r2SCAN gives BaAlCuS₃ (space group Cmcm) a calculated band gap of 1.10 eV.